Relaxed structures from a DFT study of N on Ge's site next to interstitial O in Ge (Fd-3m)

They can include metastable forms and reference structures, such as a clean host or a free molecule. Learned potentials proposed many of the starting structures, and made any amorphous part.

A periodic cell (Ge215NO, charge -1), relaxed in HSE06:
217
Lattice="-16.9712 0.0001 0 -0.0001 16.9732 0 0 0 -16.9735" pbc="T T T"
Ge -10.661 0.653 -16.272
Ge -4.967 0.714 -16.263
Ge -13.438 3.541 -16.263
Ge -7.803 3.526 -16.272
Ge -2.131 3.554 -16.26
Ge -16.259 6.373 -16.274
Ge -10.615 6.38 -16.275
Ge -4.952 6.379 -16.278
Ge -7.793 9.202 -16.273
Ge -2.095 9.22 -16.261
Ge -13.406 9.252 -16.339
Ge -10.658 11.999 -16.317
Ge -4.96 12.026 -16.268
Ge -7.792 14.845 -16.273
Ge -13.675 14.881 -16.314
Ge -16.286 0.743 -16.222
Ge -15.955 12.607 -16.211
Ge -2.142 14.872 -16.25
Ge -12.117 13.443 -14.953
Ge -12.024 2.123 -14.852
Ge -6.377 2.131 -14.851
Ge -9.2 4.963 -14.861
Ge -3.537 4.976 -14.851
Ge -12.044 7.812 -14.882
Ge -6.364 7.797 -14.862
Ge -0.684 7.803 -14.856
Ge -9.221 10.627 -14.874
Ge -3.524 10.632 -14.855
Ge -14.776 10.756 -14.949
Ge -6.375 13.44 -14.852
Ge -9.204 16.262 -14.857
Ge -0.725 2.158 -14.827
Ge -14.852 4.96 -14.85
Ge -0.72 13.539 -14.779
Ge -14.867 16.346 -14.78
Ge -3.563 16.276 -14.842
Ge -13.436 6.389 -13.453
Ge -10.617 9.203 -13.453
Ge -16.236 9.301 -13.524
Ge -10.669 14.848 -13.5
Ge -7.79 0.709 -13.438
Ge -2.132 0.715 -13.43
Ge -13.429 0.752 -13.392
Ge -10.606 3.543 -13.446
Ge -4.952 3.547 -13.441
Ge -16.267 3.558 -13.42
Ge -7.776 6.373 -13.45
Ge -2.111 6.389 -13.437
Ge -4.942 9.209 -13.445
Ge -13.407 12.049 -13.412
Ge -7.798 12.025 -13.449
Ge -2.107 12.041 -13.431
Ge -16.276 14.928 -13.367
Ge -4.965 14.855 -13.43
Ge -14.853 7.836 -12.072
Ge -9.229 13.447 -12.055
Ge -14.859 2.149 -11.993
Ge -9.2 2.126 -12.021
Ge -3.543 2.129 -12.019
Ge -12.028 4.96 -12.035
Ge -6.369 4.957 -12.028
Ge -0.709 4.971 -12.01
Ge -9.198 7.785 -12.042
Ge -3.534 7.794 -12.023
Ge -12.011 10.616 -12.015
Ge -6.368 10.62 -12.034
Ge -0.69 10.625 -12.03
Ge -14.85 13.459 -12.013
Ge -3.533 13.45 -12.023
Ge -12.023 16.267 -12.022
Ge -6.376 16.271 -12.016
Ge -0.726 16.31 -11.968
Ge -16.262 0.727 -10.573
Ge -10.605 0.703 -10.605
Ge -4.951 0.707 -10.6
Ge -7.778 3.537 -10.61
Ge -2.118 3.535 -10.601
Ge -13.432 3.552 -10.598
Ge -16.254 6.399 -10.623
Ge -10.604 6.365 -10.623
Ge -4.948 6.366 -10.616
Ge -13.437 9.205 -10.613
Ge -7.779 9.195 -10.626
Ge -2.107 9.203 -10.615
Ge -16.258 12.035 -10.6
Ge -10.609 12.032 -10.607
Ge -4.943 12.028 -10.616
Ge -7.795 14.85 -10.616
Ge -13.433 14.86 -10.594
Ge -2.127 14.857 -10.586
Ge -12.027 2.115 -9.189
Ge -6.367 2.121 -9.189
Ge -0.712 2.121 -9.167
Ge -9.196 4.949 -9.199
Ge -3.539 4.947 -9.198
Ge -14.852 4.955 -9.191
Ge -12.022 7.775 -9.21
Ge -6.368 7.778 -9.207
Ge -0.699 7.79 -9.19
Ge -14.846 10.616 -9.186
Ge -9.195 10.607 -9.213
Ge -3.524 10.618 -9.198
Ge -12.024 13.437 -9.181
Ge -6.351 13.442 -9.198
Ge -0.703 13.442 -9.178
Ge -14.851 16.265 -9.173
Ge -9.197 16.262 -9.185
Ge -3.538 16.268 -9.171
Ge -13.432 0.697 -7.758
Ge -7.773 0.699 -7.774
Ge -16.252 3.507 -7.76
Ge -10.604 3.526 -7.782
Ge -4.946 3.529 -7.775
Ge -13.431 6.362 -7.788
Ge -7.776 6.36 -7.785
Ge -2.114 6.354 -7.792
Ge -16.259 9.2 -7.768
Ge -10.605 9.188 -7.797
Ge -4.945 9.189 -7.801
Ge -13.435 12.023 -7.76
Ge -7.782 12.023 -7.812
Ge -2.112 12.022 -7.763
Ge -16.253 14.84 -7.753
Ge -10.609 14.849 -7.765
Ge -2.112 0.692 -7.746
Ge -4.929 14.845 -7.747
Ge -9.193 2.11 -6.362
Ge -3.536 2.112 -6.351
Ge -12.023 4.94 -6.373
Ge -6.365 4.942 -6.366
Ge -0.707 4.923 -6.38
Ge -14.837 7.773 -6.373
Ge -9.194 7.772 -6.373
Ge -3.537 7.766 -6.385
Ge -12.009 10.591 -6.371
Ge -6.383 10.6 -6.41
Ge -9.18 13.424 -6.377
Ge -6.363 16.257 -6.351
Ge -14.852 2.072 -6.311
Ge -0.694 10.618 -6.341
Ge -14.848 13.427 -6.324
Ge -3.486 13.441 -6.312
Ge -12.033 16.247 -6.338
Ge -0.695 16.242 -6.323
Ge -16.257 6.331 -4.991
Ge -10.603 6.346 -4.957
Ge -4.941 6.35 -4.957
Ge -13.428 9.181 -4.957
Ge -7.766 9.183 -4.965
Ge -2.129 9.179 -4.974
Ge -10.585 12.008 -4.971
Ge -4.998 12.028 -5.003
Ge -16.239 0.613 -4.854
Ge -10.61 0.698 -4.946
Ge -4.938 0.686 -4.936
Ge -13.436 3.533 -4.946
Ge -7.772 3.519 -4.949
Ge -2.108 3.516 -4.944
Ge -16.224 11.981 -4.894
Ge -13.394 14.796 -4.9
Ge -7.789 14.846 -4.945
Ge -2.02 14.811 -4.838
Ge -0.714 7.723 -3.596
Ge -12.007 7.77 -3.551
Ge -9.18 10.591 -3.556
Ge -3.622 10.584 -3.627
Ge -12.019 2.123 -3.538
Ge -6.365 2.099 -3.527
Ge -0.694 2.099 -3.519
Ge -9.188 4.934 -3.538
Ge -3.534 4.931 -3.534
Ge -14.849 4.951 -3.533
Ge -6.363 7.759 -3.545
Ge -14.743 10.62 -3.496
Ge -12.045 13.294 -3.51
Ge -6.37 13.434 -3.535
Ge -9.218 16.245 -3.525
Ge -3.511 16.247 -3.518
Ge -0.572 13.387 -3.361
Ge -14.81 16.136 -3.396
Ge -16.234 9.117 -2.244
Ge -2.244 11.993 -2.23
Ge -10.651 14.797 -2.158
Ge -13.431 0.72 -2.117
Ge -7.796 0.689 -2.12
Ge -2.11 0.696 -2.101
Ge -16.261 3.535 -2.115
Ge -10.61 3.531 -2.118
Ge -4.949 3.518 -2.118
Ge -7.776 6.35 -2.126
Ge -13.432 6.374 -2.124
Ge -2.122 6.358 -2.131
Ge -10.596 9.187 -2.137
Ge -4.965 9.189 -2.132
Ge -7.792 12.022 -2.126
Ge -4.947 14.845 -2.114
Ge -13.63 12.208 -1.96
Ge -16.095 14.73 -1.729
Ge -0.835 10.478 -0.988
Ge -12.056 10.657 -0.852
Ge -14.856 2.12 -0.691
Ge -9.226 2.089 -0.703
Ge -3.531 2.116 -0.695
Ge -6.365 4.937 -0.71
Ge -12.024 4.953 -0.71
Ge -0.707 4.954 -0.707
Ge -14.854 7.793 -0.716
Ge -9.188 7.775 -0.723
Ge -3.521 7.798 -0.717
Ge -6.372 10.61 -0.714
Ge -9.217 13.435 -0.711
Ge -3.533 13.423 -0.705
Ge -12.09 16.199 -0.734
Ge -6.371 16.26 -0.706
Ge -0.699 16.276 -0.658
O -16.707 11.845 -0.624
N -15.222 14.105 -0.118

A periodic cell (Ge215NO, charge +1), relaxed in HSE06:
217
Lattice="-16.9712 0.0001 0 -0.0001 16.9732 0 0 0 -16.9735" pbc="T T T"
Ge -13.532 14.757 -16.426
Ge -10.63 0.686 -16.253
Ge -4.948 0.706 -16.268
Ge -13.435 3.54 -16.263
Ge -7.79 3.526 -16.267
Ge -2.12 3.536 -16.265
Ge -16.266 6.359 -16.264
Ge -10.611 6.368 -16.268
Ge -4.951 6.366 -16.273
Ge -13.435 9.191 -16.278
Ge -7.78 9.197 -16.265
Ge -4.958 12.023 -16.264
Ge -15.822 12.467 -16.302
Ge -7.776 14.854 -16.263
Ge -2.127 14.854 -16.278
Ge -16.262 0.725 -16.248
Ge -2.125 9.192 -16.241
Ge -10.591 12.027 -16.248
Ge -12.019 2.128 -14.85
Ge -6.361 2.125 -14.854
Ge -9.191 4.956 -14.854
Ge -3.53 4.959 -14.855
Ge -12.025 7.778 -14.854
Ge -6.357 7.787 -14.855
Ge -14.756 10.692 -14.882
Ge -12.06 13.432 -14.898
Ge -0.625 13.533 -14.882
Ge -14.857 16.23 -14.898
Ge -9.188 16.27 -14.85
Ge -3.539 16.265 -14.854
Ge -0.711 2.132 -14.84
Ge -14.851 4.951 -14.847
Ge -0.691 7.787 -14.85
Ge -9.184 10.606 -14.84
Ge -3.53 10.626 -14.849
Ge -6.366 13.438 -14.847
Ge -13.422 0.68 -13.467
Ge -16.257 9.268 -13.49
Ge -2.049 12.032 -13.491
Ge -10.637 14.867 -13.467
Ge -7.773 0.712 -13.434
Ge -2.123 0.707 -13.438
Ge -16.262 3.538 -13.43
Ge -10.604 3.543 -13.434
Ge -4.947 3.542 -13.44
Ge -13.438 6.371 -13.438
Ge -7.774 6.37 -13.44
Ge -2.112 6.373 -13.433
Ge -10.61 9.194 -13.438
Ge -4.944 9.205 -13.433
Ge -13.39 12.039 -13.393
Ge -7.778 12.027 -13.43
Ge -16.249 14.899 -13.393
Ge -4.946 14.851 -13.438
Ge -14.848 7.82 -12.057
Ge -3.497 13.441 -12.057
Ge -14.847 2.103 -12.039
Ge -9.19 2.126 -12.02
Ge -3.536 2.122 -12.025
Ge -12.023 4.957 -12.021
Ge -6.364 4.952 -12.027
Ge -0.704 4.953 -12.016
Ge -9.194 7.781 -12.025
Ge -3.533 7.784 -12.021
Ge -11.997 10.607 -11.998
Ge -6.364 10.614 -12.016
Ge -0.694 10.623 -12.024
Ge -14.84 13.448 -12.01
Ge -9.213 13.442 -12.039
Ge -12.021 16.269 -12.018
Ge -6.359 16.266 -12.021
Ge -0.711 16.292 -11.998
Ge -16.257 0.713 -10.597
Ge -10.604 0.712 -10.604
Ge -4.946 0.708 -10.604
Ge -13.435 3.533 -10.614
Ge -7.776 3.54 -10.606
Ge -2.119 3.531 -10.607
Ge -16.258 6.386 -10.623
Ge -10.608 6.37 -10.605
Ge -4.952 6.365 -10.613
Ge -13.437 9.202 -10.605
Ge -7.786 9.198 -10.607
Ge -2.116 9.201 -10.612
Ge -16.257 12.032 -10.601
Ge -10.603 12.032 -10.596
Ge -4.931 12.03 -10.623
Ge -13.43 14.859 -10.595
Ge -7.783 14.854 -10.614
Ge -2.116 14.852 -10.605
Ge -12.023 2.126 -9.19
Ge -6.363 2.122 -9.193
Ge -0.707 2.112 -9.189
Ge -3.541 4.944 -9.202
Ge -14.849 4.958 -9.189
Ge -9.194 4.953 -9.193
Ge -12.026 7.785 -9.19
Ge -6.372 7.776 -9.202
Ge -0.704 7.783 -9.195
Ge -14.849 10.614 -9.187
Ge -9.204 10.611 -9.189
Ge -3.534 10.614 -9.195
Ge -12.023 13.44 -9.182
Ge -6.358 13.439 -9.189
Ge -0.704 13.44 -9.187
Ge -14.849 16.267 -9.182
Ge -9.19 16.266 -9.19
Ge -3.532 16.263 -9.19
Ge -13.435 0.709 -7.773
Ge -7.774 0.708 -7.776
Ge -2.115 0.696 -7.766
Ge -16.257 3.506 -7.778
Ge -10.608 3.542 -7.776
Ge -4.95 3.534 -7.778
Ge -13.439 6.388 -7.76
Ge -7.783 6.367 -7.778
Ge -2.124 6.355 -7.795
Ge -16.264 9.197 -7.775
Ge -10.62 9.202 -7.766
Ge -4.962 9.193 -7.795
Ge -13.44 12.028 -7.767
Ge -7.81 12.032 -7.778
Ge -2.12 12.025 -7.775
Ge -16.261 14.849 -7.767
Ge -4.929 14.85 -7.76
Ge -10.607 14.854 -7.773
Ge -9.191 2.125 -6.365
Ge -3.537 2.114 -6.363
Ge -6.369 4.947 -6.366
Ge -0.712 4.918 -6.396
Ge -12.027 4.957 -6.362
Ge -9.202 7.78 -6.363
Ge -3.552 7.765 -6.388
Ge -6.399 10.605 -6.396
Ge -0.716 10.602 -6.365
Ge -12.016 16.273 -6.365
Ge -6.36 16.262 -6.362
Ge -14.849 2.089 -6.33
Ge -14.851 7.816 -6.328
Ge -12.039 10.615 -6.341
Ge -14.855 13.434 -6.347
Ge -9.227 13.44 -6.33
Ge -3.501 13.437 -6.328
Ge -0.702 16.25 -6.341
Ge -10.604 0.712 -4.951
Ge -2.12 3.524 -4.951
Ge -16.261 6.317 -5.002
Ge -4.958 6.359 -4.953
Ge -7.793 9.197 -4.951
Ge -2.142 9.175 -4.979
Ge -5 12.027 -5.001
Ge -13.43 14.859 -4.953
Ge -16.263 0.652 -4.892
Ge -4.943 0.699 -4.943
Ge -13.437 3.537 -4.948
Ge -7.779 3.537 -4.946
Ge -10.617 6.373 -4.943
Ge -13.453 9.26 -4.872
Ge -16.276 12.012 -4.941
Ge -10.664 12.026 -4.892
Ge -2.058 14.836 -4.872
Ge -7.779 14.852 -4.948
Ge -0.738 7.689 -3.626
Ge -3.627 10.579 -3.626
Ge -12.015 2.131 -3.543
Ge -6.364 2.116 -3.533
Ge -0.699 2.114 -3.528
Ge -14.851 4.95 -3.537
Ge -3.546 4.935 -3.539
Ge -9.201 4.952 -3.533
Ge -12.034 7.794 -3.524
Ge -6.382 7.771 -3.539
Ge -9.203 10.618 -3.528
Ge -6.367 13.437 -3.537
Ge -12.092 13.475 -3.456
Ge -14.814 16.198 -3.456
Ge -9.185 16.275 -3.543
Ge -3.523 16.255 -3.524
Ge -14.909 10.68 -3.423
Ge -0.637 13.38 -3.423
Ge -16.304 9.062 -2.221
Ge -2.255 11.985 -2.22
Ge -13.425 0.726 -2.123
Ge -7.78 0.706 -2.118
Ge -2.066 0.657 -2.12
Ge -16.261 3.536 -2.119
Ge -10.61 3.537 -2.118
Ge -4.941 3.514 -2.118
Ge -2.132 6.347 -2.13
Ge -13.44 6.367 -2.118
Ge -7.803 6.376 -2.118
Ge -4.969 9.185 -2.13
Ge -10.659 9.251 -2.12
Ge -7.781 12.027 -2.119
Ge -4.95 14.849 -2.118
Ge -10.59 14.864 -2.123
Ge -13.621 12.24 -1.897
Ge -16.049 14.667 -1.897
Ge -0.891 10.426 -0.982
Ge -14.847 2.125 -0.702
Ge -9.212 2.104 -0.707
Ge -3.503 2.09 -0.704
Ge -6.372 4.945 -0.71
Ge -0.709 4.948 -0.709
Ge -12.024 4.952 -0.707
Ge -14.869 7.774 -0.712
Ge -9.226 7.814 -0.704
Ge -3.533 7.784 -0.719
Ge -6.368 10.608 -0.709
Ge -12.081 10.69 -0.668
O -16.611 11.677 -0.667
Ge -9.191 13.442 -0.702
Ge -3.543 13.42 -0.712
Ge -0.627 16.208 -0.669
Ge -12.038 16.251 -0.737
Ge -6.365 16.265 -0.707
N -14.715 13.574 -0.623

A periodic cell (Ge215NO, net moment 1 μB), relaxed in HSE06:
217
Lattice="-16.9712 0.0001 0 -0.0001 16.9732 0 0 0 -16.9735" pbc="T T T"
Ge -10.651 0.671 -16.262
Ge -4.966 0.716 -16.262
Ge -13.44 3.544 -16.26
Ge -7.8 3.531 -16.268
Ge -2.133 3.553 -16.259
Ge -16.266 6.369 -16.266
Ge -10.617 6.379 -16.269
Ge -4.952 6.38 -16.275
Ge -13.438 9.228 -16.3
Ge -7.791 9.205 -16.268
Ge -2.103 9.214 -16.253
Ge -10.636 12.028 -16.279
Ge -4.961 12.029 -16.264
Ge -15.903 12.572 -16.258
Ge -13.645 14.859 -16.343
Ge -7.789 14.853 -16.266
Ge -2.146 14.877 -16.256
Ge -16.284 0.747 -16.224
Ge -9.2 4.964 -14.856
Ge -12.042 7.802 -14.866
Ge -6.364 7.798 -14.858
Ge -9.212 10.624 -14.858
Ge -3.527 10.632 -14.853
Ge -14.776 10.756 -14.916
Ge -12.112 13.456 -14.929
Ge -9.201 16.27 -14.851
Ge -12.025 2.129 -14.848
Ge -6.375 2.134 -14.849
Ge -0.727 2.157 -14.826
Ge -14.854 4.959 -14.846
Ge -3.538 4.976 -14.85
Ge -0.687 7.802 -14.85
Ge -6.374 13.442 -14.848
Ge -0.691 13.532 -14.832
Ge -14.869 16.321 -14.809
Ge -3.562 16.279 -14.841
Ge -16.243 9.296 -13.511
Ge -2.087 12.043 -13.455
Ge -10.66 14.86 -13.486
Ge -13.43 0.735 -13.412
Ge -7.786 0.714 -13.434
Ge -2.133 0.716 -13.43
Ge -10.607 3.545 -13.439
Ge -4.952 3.549 -13.438
Ge -16.269 3.556 -13.419
Ge -13.441 6.383 -13.443
Ge -7.776 6.375 -13.446
Ge -2.113 6.388 -13.433
Ge -10.617 9.203 -13.444
Ge -4.944 9.21 -13.441
Ge -7.793 12.03 -13.439
Ge -13.398 12.051 -13.396
Ge -16.274 14.915 -13.383
Ge -4.962 14.857 -13.429
Ge -14.853 7.835 -12.065
Ge -14.858 2.137 -12.006
Ge -9.199 2.129 -12.019
Ge -3.543 2.13 -12.018
Ge -12.028 4.96 -12.028
Ge -6.369 4.958 -12.026
Ge -0.71 4.969 -12.009
Ge -9.198 7.786 -12.036
Ge -3.536 7.794 -12.021
Ge -12.005 10.616 -12.003
Ge -6.367 10.62 -12.028
Ge -0.695 10.629 -12.028
Ge -9.226 13.449 -12.046
Ge -3.521 13.45 -12.036
Ge -14.851 13.46 -12.011
Ge -12.025 16.272 -12.018
Ge -6.373 16.273 -12.014
Ge -0.724 16.301 -11.982
Ge -16.264 0.721 -10.584
Ge -10.607 0.709 -10.603
Ge -4.951 0.711 -10.598
Ge -13.435 3.546 -10.603
Ge -7.779 3.54 -10.607
Ge -2.12 3.537 -10.601
Ge -16.258 6.399 -10.622
Ge -10.606 6.368 -10.617
Ge -4.951 6.368 -10.614
Ge -13.439 9.207 -10.609
Ge -7.782 9.198 -10.62
Ge -2.113 9.207 -10.614
Ge -16.261 12.038 -10.601
Ge -10.606 12.035 -10.6
Ge -4.939 12.032 -10.62
Ge -13.436 14.864 -10.594
Ge -7.793 14.854 -10.612
Ge -2.127 14.858 -10.592
Ge -12.028 2.121 -9.188
Ge -6.368 2.124 -9.189
Ge -0.713 2.116 -9.176
Ge -3.542 4.949 -9.198
Ge -14.855 4.954 -9.194
Ge -9.197 4.952 -9.196
Ge -12.024 7.779 -9.205
Ge -6.371 7.779 -9.205
Ge -0.705 7.792 -9.192
Ge -14.851 10.617 -9.187
Ge -9.195 10.611 -9.204
Ge -3.531 10.619 -9.197
Ge -12.026 13.442 -9.183
Ge -6.35 13.445 -9.196
Ge -0.707 13.444 -9.181
Ge -14.854 16.269 -9.175
Ge -9.197 16.267 -9.184
Ge -3.538 16.269 -9.175
Ge -13.437 0.705 -7.763
Ge -7.775 0.704 -7.773
Ge -2.115 0.695 -7.751
Ge -16.256 3.505 -7.768
Ge -10.606 3.533 -7.78
Ge -4.949 3.533 -7.775
Ge -13.432 6.363 -7.788
Ge -7.779 6.364 -7.782
Ge -2.119 6.357 -7.792
Ge -16.264 9.203 -7.77
Ge -10.607 9.192 -7.79
Ge -4.952 9.192 -7.799
Ge -13.439 12.027 -7.766
Ge -7.784 12.027 -7.803
Ge -2.12 12.027 -7.767
Ge -16.261 14.848 -7.758
Ge -10.612 14.854 -7.767
Ge -4.928 14.849 -7.747
Ge -9.194 2.117 -6.362
Ge -3.539 2.114 -6.355
Ge -12.025 4.946 -6.37
Ge -6.368 4.945 -6.365
Ge -0.713 4.918 -6.389
Ge -14.847 7.772 -6.375
Ge -9.196 7.776 -6.369
Ge -3.545 7.768 -6.386
Ge -12.02 10.6 -6.37
Ge -6.384 10.605 -6.402
Ge -0.709 10.615 -6.351
Ge -9.189 13.434 -6.37
Ge -6.364 16.261 -6.352
Ge -14.854 2.08 -6.315
Ge -14.854 13.43 -6.337
Ge -3.489 13.444 -6.312
Ge -0.699 16.247 -6.325
Ge -12.03 16.262 -6.347
Ge -16.262 6.319 -5
Ge -10.605 6.353 -4.954
Ge -4.948 6.355 -4.955
Ge -13.426 9.18 -4.958
Ge -7.772 9.188 -4.961
Ge -2.138 9.18 -4.973
Ge -10.597 12.006 -4.962
Ge -4.995 12.03 -4.997
Ge -16.25 0.63 -4.864
Ge -10.611 0.707 -4.945
Ge -4.941 0.691 -4.936
Ge -13.438 3.537 -4.947
Ge -7.775 3.526 -4.947
Ge -2.115 3.519 -4.946
Ge -16.259 12.008 -4.915
Ge -13.427 14.834 -4.923
Ge -7.788 14.851 -4.944
Ge -2.029 14.821 -4.841
Ge -0.734 7.697 -3.616
Ge -3.618 10.589 -3.617
Ge -12.019 2.132 -3.538
Ge -6.367 2.105 -3.528
Ge -0.699 2.108 -3.521
Ge -9.191 4.941 -3.535
Ge -3.543 4.931 -3.536
Ge -14.853 4.95 -3.534
Ge -12.017 7.77 -3.542
Ge -6.367 7.766 -3.541
Ge -14.848 10.575 -3.535
Ge -9.182 10.602 -3.545
Ge -12.025 13.395 -3.535
Ge -6.369 13.439 -3.535
Ge -9.21 16.259 -3.529
Ge -3.516 16.253 -3.517
Ge -0.585 13.4 -3.361
Ge -14.82 16.166 -3.403
Ge -16.28 9.074 -2.234
Ge -2.242 12.001 -2.215
Ge -13.429 0.731 -2.116
Ge -7.794 0.698 -2.117
Ge -2.098 0.688 -2.104
Ge -16.264 3.538 -2.114
Ge -10.61 3.537 -2.116
Ge -4.949 3.515 -2.117
Ge -13.437 6.369 -2.12
Ge -7.777 6.355 -2.123
Ge -2.133 6.351 -2.13
Ge -10.597 9.187 -2.14
Ge -4.965 9.192 -2.128
Ge -13.477 12.026 -2.114
Ge -7.786 12.026 -2.122
Ge -10.63 14.833 -2.128
Ge -4.951 14.851 -2.114
Ge -16.072 14.724 -1.754
Ge -0.847 10.465 -0.983
Ge -14.856 2.127 -0.691
Ge -9.222 2.099 -0.702
Ge -3.525 2.11 -0.695
Ge -6.364 4.94 -0.707
Ge -12.025 4.954 -0.706
Ge -0.712 4.954 -0.706
Ge -14.863 7.782 -0.714
Ge -9.19 7.777 -0.712
Ge -3.524 7.797 -0.716
Ge -12.02 10.616 -0.747
Ge -6.371 10.612 -0.709
O -16.598 11.735 -0.656
Ge -9.205 13.439 -0.706
Ge -3.541 13.431 -0.703
Ge -12.081 16.228 -0.723
Ge -6.372 16.266 -0.704
Ge -0.682 16.264 -0.655
N -15.012 13.908 -0.315
